Compound; Space group; Case; Method; Remark; Result
CeGaO3; Pnma; (001) surface, 8.1 Å film; PBEsol+SOC; -; "near-Fermi-level density of states (DOS, window half-width ≈ 0.2 eV) 1.496 states/eV per atom; max. atomic spin moment ms 0.496 μB; largest single-atom μ_orb (magnitude) 0.861 μB"
MnSnAgTe3; P21/m; (001) facet, t_film = 9.3 Å; DFT-HSE06; -; "near-Fermi-level density of states (DOS, window half-width ≈ 0.2 eV) 0.173 states/eV per atom; near-EF spin polarization 97.44 %; max. atomic spin moment ms 4.368 μB"
ordered Sn0.5Ge0.5; C2/m; -; PBEsol+SOC; -; near-Fermi-level density of states (DOS, window half-width ≈ 0.2 eV) 0.434 states/eV per atom
Al3Ni3PtCo; P4mm; (110) facet, t_film = 10.0 Å; BEEF-vdW; -; near-Fermi-level density of states (DOS, window half-width ≈ 0.2 eV) 0.647 states/eV per atom
NiLaGe3; I4mm; -; DFT-r2SCAN; -; near-Fermi-level density of states (DOS, window half-width ≈ 0.2 eV) 0.232 states/eV per atom
CrZrB; P4/nmm; (001) facet, t_film = 20.1 Å; DFT-r2SCAN; -; near-Fermi-level density of states (DOS, window half-width ≈ 0.2 eV) 0.549 states/eV per atom
MoTaZr2C4; R3m; (11-20) facet, t_film = 8.0 Å; HISS; -; near-Fermi-level density of states (DOS, window half-width ≈ 0.2 eV) 0.197 states/eV per atom
Ti2MoAl3; Cmmm; -; DFT-HSE06; -; near-Fermi-level density of states (DOS, window half-width ≈ 0.2 eV) 0.554 states/eV per atom
Y3Ca; P63/mmc; (0001) facet, t_film = 11.4 Å; DFT-PBEsol; -; near-Fermi-level density of states (DOS, window half-width ≈ 0.2 eV) 2.609 states/eV per atom
IrNb; P21/m; (001) facet, t_film = 14.6 Å; DFT-HSE06; -; near-Fermi-level density of states (DOS, window half-width ≈ 0.2 eV) 0.565 states/eV per atom
L10 HgPt; -; (110) facet, t_film = 4.2 Å; DFT-r2SCAN; doubtful; near-Fermi-level density of states (DOS, window half-width ≈ 0.2 eV) 0.457 states/eV per atom
FeCoHfSi2; I-4m2; (100) surface, 5.6 Å film; DFT-PBEsol; -; near-Fermi-level density of states (DOS, window half-width ≈ 0.2 eV) 0.807 states/eV per atom
Ir8Ti; I4/mmm; (110) facet, t_film = 5.7 Å; DFT (LDA); -; near-Fermi-level density of states (DOS, window half-width ≈ 0.2 eV) 1.274 states/eV per atom
NiIr2Ru3; P3m1; -; DFT-r2SCAN; -; near-Fermi-level density of states (DOS, window half-width ≈ 0.2 eV) 1.015 states/eV per atom
Mg3Si2; -; (100)-cut slab, with a thickness of about 8 Å; DFT-r2SCAN; -; near-Fermi-level density of states (DOS, window half-width ≈ 0.2 eV) 0.221 states/eV per atom
Zn4Au2Zr3; C2/m; (001) facet, t_film = 7.0 Å; DFT-r2SCAN; -; near-Fermi-level density of states (DOS, window half-width ≈ 0.2 eV) 0.629 states/eV per atom
RhCu5; R32; (10-10) surface, 5.1 Å film; DFT-r2SCAN; -; near-Fermi-level density of states (DOS, window half-width ≈ 0.2 eV) 0.559 states/eV per atom
Al3CuPt4; Fmmm; -; DFT (LDA); -; near-Fermi-level density of states (DOS, window half-width ≈ 0.2 eV) 0.211 states/eV per atom
CrAgTe2; R-3m; -; r2SCAN+SOC; -; "near-Fermi-level density of states (DOS, window half-width ≈ 0.2 eV) 0.122 states/eV per atom; max. atomic spin moment ms 3.292 μB; largest single-atom μ_orb (magnitude) 0.036 μB"
NiTi; P21/m; (001) surface, 4.6 Å film; WC; -; near-Fermi-level density of states (DOS, window half-width ≈ 0.2 eV) 1.008 states/eV per atom
V3Si2; P4/mbm; (100) facet, t_film = 12.6 Å; DFT (LDA); -; near-Fermi-level density of states (DOS, window half-width ≈ 0.2 eV) 0.856 states/eV per atom
Ti2ZnAl3; P63/mmc; (10-10) surface, 4.4 Å film; BEEF-vdW; -; near-Fermi-level density of states (DOS, window half-width ≈ 0.2 eV) 0.859 states/eV per atom
InRh2Ba; -; (10-10)-cut slab, thickness t ≈ 12 Å (ordered-cell indices), Cu substitution at the outermost Rh sites; DFT (LDA); -; near-Fermi-level density of states (DOS, window half-width ≈ 0.2 eV) 0.782 states/eV per atom
Ni4IrSc5; P4/mmm; (110) facet, t_film = 8.8 Å; DFT-r2SCAN; -; near-Fermi-level density of states (DOS, window half-width ≈ 0.2 eV) 0.530 states/eV per atom
La2PdGe2; C2/m; -; DFT-PBEsol; -; "near-Fermi-level density of states (DOS, window half-width ≈ 0.2 eV) 0.662 states/eV per atom; modulus of rigidity (Hill average) 26.22 GPa; modulus of elasticity (Hill average) 69.89 GPa; Poisson's ratio (Hill) 0.333; polycrystalline longitudinal sound velocity 3.757 km s⁻¹; polycrystalline transverse sound velocity 1.881 km s⁻¹"
AlIrTa; P-62m; (10-10) facet, t_film = 19.3 Å; DFT (LDA); -; near-Fermi-level density of states (DOS, window half-width ≈ 0.2 eV) 0.569 states/eV per atom
Ga2Y4N; -; (001)-cut slab, with a thickness of about 15 Å, orientation given in the ordered crystal's own axes; PBEsol+SOC; -; near-Fermi-level density of states (DOS, window half-width ≈ 0.2 eV) 0.513 states/eV per atom
Hf5Te4; I4/m; (101) facet, t_film = 14.1 Å; HSEsol; -; near-Fermi-level density of states (DOS, window half-width ≈ 0.2 eV) 0.458 states/eV per atom
Ni2W; Immm; (110) facet, t_film = 4.2 Å; DFT-PBEsol; -; near-Fermi-level density of states (DOS, window half-width ≈ 0.2 eV) 1.017 states/eV per atom
ordered InAs0.6Sb0.4; C2/m; (001) facet, t_film = 13.1 Å; DFT-PBEsol; -; near-Fermi-level density of states (DOS, window half-width ≈ 0.2 eV) 0.451 states/eV per atom
ordered HfAs0.5P0.5; R3m; (11-20) facet, t_film = 5.5 Å; DFT-r2SCAN; -; near-Fermi-level density of states (DOS, window half-width ≈ 0.2 eV) 0.419 states/eV per atom
SnCuAg2; Pmmn; (100) facet, t_film = 4.6 Å; DFT-r2SCAN; doubtful; near-Fermi-level density of states (DOS, window half-width ≈ 0.2 eV) 0.482 states/eV per atom